Simulation summary

At the GGA-PBEsol level, Al9NbTaTi (Cm) shows a N(E) within ~0.4 eV of EF of 0.273 states/eV per atom and a ΔE_mix vs. C2/m TiNb2Al9 and C2/m TiTa2Al9 of -0.377 meV atom⁻¹.
According to CHGNet 0.3.0+D3(BJ) (machine-learned potential), a 2D sheet of 4H-tin disulfide (2-layer) has a cleavage energy Ecl of 0.37 J/m².
According to GGA-PBE, a neutral C vacancy in Si6CGe5 (Pmm2) (48-atom cell) has an avg. 1NN radial relaxation around the defect (+ outward, − inward) of -0.020 Å and a maximum displacement of a host atom from its unrelaxed position of 0.353 Å.
According to PET-OMat-S (machine-learned potential), a neutral In-site vacancy (VIn) in AlInN3Sc (P3m1) (24-atom supercell, referenced to the pure elements) has an E_form of 3.71 eV.
At the r²SCAN level, a substitutional Co impurity at the Ni site (CoNi) (14-fold site) in B6Mg3Ni20 (Fm-3m) (site fraction 1/20) (remark: doubtful: it includes the strain energy of another functional's geometry) shows an energy of substitution of 0.31 eV.
At the PW91 level, the (1 1 0) face of cubic gallium antimonide (6.6 Å thick) shows an electron affinity of 4.35 eV. In the lab, the (110) surface of GaSb (F-43m) shows an electron affinity of 4.06 eV (single crystal, (110) face, photoelectric threshold minus gap).
According to GGA-PBEsol, the (0 0 1) face of lautite (AsCuS) (5.4 Å thick) has a mean nearest-neighbour distance of 2.154 Å, a height difference between the highest and lowest nuclei in the film of 4.083 Å and a min. internuclear distance of 2.106 Å.
According to GGA-PBE, a 2D sheet of GaInSe2 has an electron affinity of 4.36 eV.
According to revPBE+D3(BJ), a substitutional Se impurity at the S site (SeS) (site 1 of 4) in Ba2S4Sn (P21/c) (site fraction 1/16) has a computed largest energy gap near the Fermi level of 1.962 eV and a computed occupied-unoccupied gap of 1.962 eV.
According to GGA-PBEsol, GaInPSb (Cm) has a volume per atom of 26.8 Å³ per atom.
At the MACE-MPA-0 (machine-learned potential) level, HfMoO5 (Pmc21) shows a volume per atom of 18.3 Å³ per atom.
At the r²SCAN level, the (1 1 1) face of copper (Fm-3m) (16.8 Å thick) shows a computed Eg of 0.00 eV. Experiment gives bulk Cu (Fm-3m) a band gap of 0 eV (a metal, no gap).
According to PET-OMat-S (machine-learned potential), neutral H at an interstitial site (H_{i}) in face-centered cubic rhodium (27-atom supercell, referenced to the pure elements) has an E_form of 0.18 eV.
According to GGA-PBE, a substitutional Si impurity at the B site (SiB) (next to 6 B) in icosahedral boron arsenide (B6As) (site fraction 1/24) has a cell length a of 6.203 Å, a c-axis lattice parameter of 12.17 Å, an average bond length at the dopant site (6 nearest neighbors) of 2.052 Å and a volume change per atom of 3.953 %.
According to r²SCAN, BaSr (Pm-3m) has a bulk modulus B of 10 GPa.
At the PBE0 level, O substituting for N in LiCa3MgB3N6 (R-3m) (1 in 12) (remark: doubtful) shows a computed largest energy gap near the Fermi level of 1.708 eV.
According to GGA-PBE, the (110) surface of ZrTaC2 (P4/mmm) (4.6 Å film) has a WF of 3.08 eV.
According to r²SCAN+D3(BJ), Hf2S4Te2Zr (C2/m) has a bulk modulus B of 30 GPa.
At the PET-OMAD-S (machine-learned potential) level, neutral interstitial Sb (Sb_{i}) in GeSb2SeTe3 (R3m) (28-atom supercell, referenced to the pure elements) shows an E_form of 1.48 eV.
According to LDA, neutral antisite As on the Ga sublattice (AsGa) in As3GaIn2 (Cm) (-1% biaxial (001) strain, 30-atom supercell, elemental reference states) (remark: doubtful: it includes the strain energy of another functional's geometry) has an E_form of 1.44 eV.
According to rSCAN, BiNb6Sb (Pm-3) has a computed Eg of 0.00 eV.
At the LDA level, AlBaGa3Sr (P3m1) shows a N(E) within ~0.2 eV of EF of 0.534 states/eV per atom.
At the PBE+D3(BJ) level, S3TeW2 (Pmn21) shows a volume per atom of 19.2 Å³ per atom.
At the GGA-PBEsol level, neutral interstitial Pd (Pd_{i}) in PdPtSe2Te2 (P3m1) (36-atom supercell, referenced to the pure elements) shows an E_form of 0.19 eV.
According to GGA-PBE, the (0 1 0) face of Ge3PdPt5 (Amm2) (5.8 Å thick) has a computed Eg of 0.00 eV.
According to BLYP, a neutral P-site vacancy (VP) (site 1 of 3) in AlAs3Ga5P3 (Pm) (24-atom supercell, referenced to the pure elements) (remark: doubtful: it includes the strain energy of another functional's geometry) has an E_form of 2.43 eV.
According to GGA-PBEsol, a substitutional In impurity at the Ge site (InGe) (site 6 of 6) in Ge3Sn2 (Cm) (site fraction 1/18) has a N(E) within ~0.4 eV of EF of 0.136 states/eV per atom.
At the GGA-PBEsol level, Co2CuNi (I4/mmm) shows a net magnetization of 0.96 μB/atom.
According to r²SCAN, the (10-11) surface of ilmenite-type NaNbO3 (R-3) (8.9 Å film) has an IP of 6.74 eV.
According to GGA-PBEsol, F3MgN3Pd3 (Pm) has a N(E) within ~0.4 eV of EF of 0.404 states/eV per atom.
According to GGA-PBE, the (11-20) face of P2-sodium cobalt oxide (7.3 Å thick) has a mean nearest-neighbour distance of 1.973 Å, a height difference between the highest and lowest nuclei in the film of 6.834 Å and a min. internuclear distance of 1.834 Å.
According to r²SCAN, the (1 0 1) face of bismuth oxyselenide (I4/mmm) (7.4 Å thick) has an IP of 4.90 eV. In the lab, Bi2O2Se (I4/mmm) shows an ionisation energy of 5.1 eV (n-type, valence band level).